First-principles data

At the HSE06 on r²SCAN geometries level, an O atom (neighbours Zn at 1.95 Å (which has 3 O), Zn at 2.07 Å (4 O), In at 2.16 Å (5 O), In at 2.20 Å (5 O); 2.7 Å from the defect) at an O vacancy holding two H (charge 0; as two H on metals; the missing O was bonded to 1 In, 1 Ga and 2 Zn; nearest metals Ga at 1.8 Å, Zn at 2.0 Å, In at 2.2 Å, Zn at 2.3 Å and In at 3.6 Å) in melt-quenched amorphous InGaZnO$_4$ (quench rate 270 K/ps) (remark: such values missed their lab check; a learned potential made the glass) shows a nuclear quadrupole coupling constant C_Q of ¹⁷O of 1.52 MHz and an EFG asymmetry parameter η of 0.74.